First-principles data

1. WO3 in #14, Ru-for-W substitution: r²SCAN with HSE06 band edges (remark: such peaks were too low in GaN) emission peak if radiative (hole capture at charge -1) 0.84 eV
2. antipolar Pbca-Hf0.5Zr0.5O2 with 3.12% of the host cations replaced by carbon, cell and ions relaxed to zero stress, single Zr16Hf15CO64 SQS cell: r²SCAN+rVV10 (remark: not checked against measurements) energy relative to the polar Pca21 phase -12.8 meV per formula unit
3. pair of neutral Ge and Tl atoms in vacuum, lowest-energy state found, with respect to the isolated atoms: scalar-relativistic MP2 (remark: not checked against measurements) interaction energy (0.8 Å apart) 565.6 eV, interaction energy (0.9 Å apart) 349.5 eV, interaction energy (1 Å apart) 217.8 eV
4. single Ni adatom on free-standing pristine graphene under 4% biaxial tensile strain, as adsorbed: r²SCAN+rVV10 Bader charge of Ni 0.52 e, Hirshfeld moment of Ni 0.00 μB, net spin moment 0 μB, shortest Ni-C distance 2.08 Å
5. a-InGaZnO (In:Ga:Zn = 5:1:6), Zn atom (bonded to 5 O; 3.89 Å from the defect) at an O vacancy holding one H (charge -1; as H on metal; the missing O was bonded to 4 In; nearest metals In at 1.7 Å, In at 2.2 Å, In at 2.3 Å, In at 2.6 Å and In at 3.7 Å): LAK on r²SCAN geometries (remark: such values missed their lab check; a learned potential made the glass; it may ionize in a larger cell; metals trap two of the electrons, and in HSE06 such forms are almost never as stable as charge +1) quadrupole coupling C_Q of ⁶⁷Zn -8.4 MHz
6. non-crystalline SiCN hydrogenated to 21 at.% H (cell formula Si46N32C26H28), reaction Si-H + NH3 → Si-NH2 + H2 of one molecule with one Si-H bond, one site selected for low TS energy, d(Si–H) = 1.49 Å, attacked Si with 1 H and 3 N neighbors, leaving H with 1 Si: r²SCAN+rVV10 (remark: barely checked against measurements; the glass is a bond-switching model; other bonds change too; this glass's gap and easiest reactions may be those of defects; probably about 0.2 eV too low, to judge by coupled cluster on molecules; the highest of 2 saddles) transition-state energy (relative to the free gas and the empty glass) 0.50 eV, activation barrier (from the molecule's lowest state beside the bond) 1.02 eV
7. anatase polymorph of TiO2 with substitution of 2 Ti by Ga and 2 O by Cl in every 8 formula units, most stable arrangement identified, P21 cell fully relaxed at 0 GPa, ideal anatase axis convention with a ≤ b: r²SCAN+rVV10 (remark: this method missed its lab check; the anatase cell is probably only metastable) soft-mode frequency along a 301 cm-1, soft-mode frequency along b 301 cm-1, soft-mode frequency along c 180 cm-1, soft-mode share of the ionic permittivity along a 0.17, soft-mode share of the ionic permittivity along b 0.17, soft-mode share of the ionic permittivity along c 0.15
8. GaAs, Si-for-As substitution, defects of charge -1 at 1 × 10²⁰ cm⁻³, no scattering by free electrons or holes: r²SCAN + T-matrix and Boltzmann transport (remark: this method missed its lab check on dopants that give free carriers; the defect's scattering is probably a little low) mean phonon-defect scattering rate (0.5 THz) 0.0056 ns⁻¹, mean phonon-defect scattering rate (1 THz) 0.10 ns⁻¹, mean phonon-defect scattering rate (1.5 THz) 0.71 ns⁻¹, mean phonon-defect scattering rate (2 THz) 5.9 ns⁻¹, mean phonon-defect scattering rate (3 THz) 19 ns⁻¹, mean phonon-defect scattering rate (4 THz) 5.2 ns⁻¹
9. amorphous SiO2 with 4.1 OH/nm², reaction MoOF4 → MoOF3* + F* at a full inhibitor layer of (dimethylamino)trimethylsilane (bound by SiMe3(NMe2) + H* → SiC3H9* + C2H7N; 2.8 per nm²), less one molecule per cell,, 1.45 nm² of surface per supercell: HSE06-D3(BJ)//r²SCAN+rVV10 (remark: not checked against measurements; an unconfirmed saddle; one patch of a glass that a learned potential made; the slab has a lower form) transition-state energy (relative to the separated reactants) 0.12 eV, activation barrier (from the adsorbed state) 0.91 eV, shift of the transition-state energy by the inhibitor (inhibited less uninhibited surface, each at its best site) 0.28 eV
10. Ta(N(CH3)2)4 adsorbed on N-terminated ε-TaN(10-11): r²SCAN+rVV10//rev-vdW-DF2 (remark: the same calculation in rev-vdW-DF2 missed its lab check) formation energy (against Ta(s), CH4(g), NH3(g) and H2(g)) 3.79 eV
11. 3C-SiC, Na-for-C substitution, 1E20 defects/cm3 of charge +3, Na relaxes away from the ideal site, phonon scattering by carriers not included: r²SCAN + T-matrix and Boltzmann transport (remark: this method missed its lab check on dopants that give free carriers; rough, as an atom is too loosely held to be harmonic) mean phonon-defect scattering rate from the mass change alone (2 THz) 0.010 ns⁻¹, mean phonon-defect scattering rate from the mass change alone (3 THz) 0.055 ns⁻¹, mean phonon-defect scattering rate from the mass change alone (4 THz) 0.19 ns⁻¹, mean phonon-defect scattering rate from the mass change alone (6 THz) 1.3 ns⁻¹, mean phonon-defect scattering rate from the mass change alone (8 THz) 6.8 ns⁻¹, mean phonon-defect scattering rate from the mass change alone (12 THz) 6.2 ns⁻¹
12. unsupported (10-10) slab of corundum-type α-Al2O3 (space group R-3c) containing 12 cation layers, indexed with a = 4.8 Å, b = 4.8 Å, c = 13.0 Å, coverage of 2 H2O per 62 Å² on each surface: r²SCAN+rVV10 (remark: not checked against measurements) mean bond length in cation layer 1 (counted from the surface, mean of both faces) 1.843 Å, mean bond length in cation layer 2 (counted from the surface, mean of both faces) 1.888 Å, mean bond length in cation layer 3 (counted from the surface, mean of both faces) 1.891 Å, mean bond length in cation layer 4 (counted from the surface, mean of both faces) 1.901 Å, mean bond length in cation layer 5 (counted from the surface, mean of both faces) 1.899 Å, mean bond length in cation layer 6 (counted from the surface, mean of both faces) 1.898 Å
13. bare W(110), reaction Hf(NO3)4 → HfN4O12* (with its ring open) at a full inhibitor layer of aniline (bound by aniline → C6H6N* + ½ H2; 2.0 per nm²), less one molecule per cell,, 1.48 nm² cell: optB88-vdW//r²SCAN+rVV10 (remark: not checked against measurements; other bonds change too) reaction energy (from the separated reactants to the adsorbed products) -18.13 eV
14. amorphous ternary oxide containing indium and gallium in a mole ratio of 1 to 2, Ga atom (bonded to 5 O at 1.86 to 2.03 Å), non-defective cell, melt-quench realization 2: r²SCAN (remark: such values missed their lab check; a learned potential made the glass) quadrupole coupling C_Q of ⁷¹Ga -7.8 MHz, field-gradient asymmetry η 0.70
15. the aqueous cleavage of the Ge-Si bond of GeH2(SiH3)-SiH3 (a cluster model of SiGe) by water (helped by ethylenediamine), 3 further explicit waters, etchant at 1 mol/L, direct path with no adduct: ωB97M-V/SMD//B3LYP-D4 (remark: this method missed its lab check) Gibbs energy of the reactant complex relative to the separated reactants (25 °C) 21.4 kJ/mol, Gibbs energy of the intermediate relative to the separated reactants (with the bond broken and a new group on the center, 25 °C) 130.5 kJ/mol, Gibbs energy of the second transition state relative to the separated reactants (H transfer, 25 °C) 139.5 kJ/mol, Gibbs energy of the product complex relative to the separated reactants (25 °C) 32.1 kJ/mol
16. IrSi in #62, vacant Ir site: PBEsol + transition-state theory with r²SCAN vibrations (remark: the same calculation in r2SCAN missed its lab check on diffusion in compounds; the perfect crystal would probably distort at 0 K; a lower path may exist; the crystal distorts easily, so it may depend on the cell; an unusually small prefactor, for which the harmonic approximation is untested) log10 of the defect's own diffusion coefficient in cm²/s at 300 °C (along b) -29.4
17. CH2-bridged OSG (SiCOH) with CH2 at 25% of the bridging sites (modeled as Si32C16O48H32), one He atom, in the ring of 7 Si and 7 O forming one cell's limiting constriction, whose centre lies 2.46 Å from the nearest atom of the undistorted network, shortest contact 2.52 Å for He···O: PBE0-D3(BJ) on r²SCAN+rVV10 geometries (remark: not checked against measurements; the glass is a bond-switching model) barrier to permeation (highest point of the easiest path through the glass, relative to the free gas) 0.08 eV, barrier to diffusion (highest point of the easiest path through the glass, relative to the lowest site) 0.12 eV
18. single molybdenum adatom on molybdenum (110) with gold on a quarter of the top-layer lattice sites: PBEsol (remark: not checked against measurements; the adatom is metastable, as it's lower once it enters or rearranges the surface; the added element's arrangement is assumed) hopping diffusion barrier in the easiest direction 1.419 eV, barrier for exchange with a surface atom 0.947 eV
19. polar orthorhombic (Pca21) ZrO2 with Ce on 6.25% of the cation sites, clamped to the polar phase's (001) plane at -1% biaxial strain, in its own lowest orientation, one quasi-random Zr30Ce2O64 cell: PBEsol (remark: not checked against measurements) energy relative to the polar Pca21 film 0.0 meV per formula unit
20. zinc-blende Ge0.5Si0.5, Hf-for-Si substitution, ordered model, charge q = 0, n_def = 1×10²⁰ cm⁻³: PBEsol (partly with r²SCAN force constants) + T-matrix and Boltzmann transport (remark: the same calculation in r2SCAN missed its lab check; from a small supercell, whose images affect the defect strongly; the real, disordered material conducts heat much less well) mean phonon-defect scattering rate (0.5 THz) 0.19 ns⁻¹, mean phonon-defect scattering rate (1 THz) 6.6 ns⁻¹, mean phonon-defect scattering rate (1.5 THz) 360 ns⁻¹, mean phonon-defect scattering rate (2 THz) 190 ns⁻¹, mean phonon-defect scattering rate (3 THz) 110 ns⁻¹, mean phonon-defect scattering rate (4 THz) 84 ns⁻¹
21. gaseous HfCpCl3, name: trichloro(cyclopentadienyl)hafnium: ωB97M-V//ωB97X-D3(BJ) Hf 5d share of the extra electron's orbital in the relaxed anion 50 %, C 2p share of the extra electron's orbital in the relaxed anion 24 %, Cl 3p share of the extra electron's orbital in the relaxed anion 13 %, share of the extra electron's orbital in the relaxed anion that lies outside the free atoms' occupied shells 12 %, root-mean-square radius of the extra electron's orbital in the relaxed anion 2.0 Å
22. a-InGaZnO (In:Ga:Zn = 2:1:2), In atom (bonded to 5 O; to 6 O without the defect; 2.47 Å from the defect) at an O vacancy holding one H (charge -1; as H on metal; the missing O was bonded to 3 In and 1 Ga; nearest metals Ga at 1.6 Å, In at 2.2 Å, In at 2.4 Å, In at 2.5 Å and Ga at 3.4 Å): r²SCAN (remark: such values missed their lab check, which had only other elements; a learned potential made the glass; it may ionize in a larger cell; metals trap two of the electrons, and in HSE06 such forms are almost never as stable as charge +1; includes a lasting rearrangement of the glass; the sign means little, as η is near 1) quadrupole coupling C_Q of ¹¹⁵In 169 MHz, field-gradient asymmetry η 0.96
23. AlRu in #221, step running along the [1-10] direction on the (110) facet, (2 2 -1) vicinal, 6.0 Å terraces, step height 1 layer, no reconstruction, 2nd-lowest-energy edge termination (PBEsol, midpoint μ), min. CN = 7 at Ru, Al deficit 0.5 atoms/period vs bulk + terraces: PBEsol lowering of the step energy by relaxation (per period) 284 meV, number of missing neighbours per period (within 3.09 Å, beyond the terraces') 4, step period 4.21 Å, step height 2.11 Å
24. perovskite SrTiO3, (110) film at +3% biaxial strain, space group Cc, pseudocubic axes a ≤ b: PBEsol (remark: not checked against measurements; the cell is polar, so this may be a frozen ferroelectric's response; omits the quantum motion that keeps real SrTiO3 non-polar) ionic polarization from formal charges 29.0 μC/cm²
25. orthorhombic Sb2Se3 in #62, Zn-for-Sb substitution, at the 4c position, 6 × Se at ⟨d⟩ = 2.95 Å, Δμ = 0 for every species exchanged, relative to its elemental phase: rev-vdW-DF2 with HSE06 band edges (remark: not checked against measurements) formation energy with Fermi level in mid gap -0.08 eV, most stable charge with Fermi level in mid gap -1 e
26. reactant complex of the gas-phase protolysis Ir(C2H4)2Cp + HI → Ir(C2H4)2I + CpH, spin multiplicity 1: PW6B95-D3(BJ)//ωB97X-D3(BJ) (remark: not checked against measurements) enthalpy at 298 K relative to the separated reactants -27.6 kJ/mol
27. SiH3 adlayer on the Ni/Si-terminated NiSi(010) surface (b < a < c), slab area 1.16 × 10⁻¹⁴ cm² per cell: r²SCAN+rVV10//rev-vdW-DF2 (remark: not checked against measurements) mean formation energy per adsorbate (3.5 per nm², against SiH4(g) and H2(g)) -1.06 eV, mean formation energy per adsorbate (4.3 per nm², against SiH4(g) and H2(g)) -1.06 eV, mean formation energy per adsorbate (5.2 per nm², against SiH4(g) and H2(g)) -1.03 eV, mean formation energy per adsorbate (6.9 per nm², against SiH4(g) and H2(g)) -0.87 eV
28. splitting of surface-bound SiCl3OC(CH3)(CHC(CH3)(O)) into acac* and SiCl3* on the Co/Si-terminated (100) facet of CoSi, acac: acetylacetonate: r²SCAN+rVV10//rev-vdW-DF2 (remark: the same calculation in rev-vdW-DF2 missed its lab check; a lower, chelated state may have been missed; only an estimate, as no saddle converged; the slab's lower magnetic state isn't used) activation barrier from the adsorbed reactant 0.84 eV
29. diamond-cubic Ge Σ3 (771)/(113)[1-10] ATGB: r²SCAN (remark: not checked against measurements; a lower structure may exist) work of separation to the crystal's plain, relaxed faces 2.26 J/m²
30. ordered Hf0.5Zr0.5O2 in #7, complex formed by a C-for-O substitution and an interstitial H atom, polar orthorhombic, layer-by-layer Hf/Zr ordering on (001), defect charge 0, total spin 1/2, O site (nearest neighbors: 2 Hf + 1 Zr, avg. 2.11 Å), defect point group ≈ C1: HSE06 (remark: this charge is never the stable one) net spin on all the C atoms 0.66 electrons, net spin on all the H atoms 0.06 electrons, net spin on all the Hf atoms 0.07 electrons, net spin on all the O atoms 0.17 electrons, net spin on all the Zr atoms 0.05 electrons
31. Ru(0001), with a quarter layer of O in hcp hollows (2×2), C atom (bonded to 3 H and C; C-C 1.52 Å) of intact adsorbed SiMe3(NEt2), coverage 0.99 per nm²: r²SCAN on r²SCAN+rVV10 geometries (remark: the hole is probably overscreened in this small cell) Bader charge of C (with the core hole, counting its charge) -1.10 e, adsorbate's gain of Bader electrons with the core hole (which overstates the charge transfer) 0.32
32. hexagonal ZnO (P63mc) in which Nb substitutes for 2.08% of the Zn (dopant concentration 8.8×10²⁰ cm⁻³), periodic array of neutral dopants, at the undoped r2SCAN lattice, site symmetry m, no spin-orbit coupling: r²SCAN (remark: not checked against measurements; another form is close in energy, and other methods may prefer it) mean energy of the third-lowest minority-spin Nb d level in the conduction band (above the valence band edge) 4.34 eV, bottom of the third-lowest minority-spin Nb d level in the conduction band (above the valence band edge) 3.80 eV, top of the third-lowest minority-spin Nb d level in the conduction band (above the valence band edge) 4.96 eV, filling of the third-lowest minority-spin Nb d level in the conduction band 0.0 %, share on Nb of the third-lowest minority-spin Nb d level in the conduction band 48 %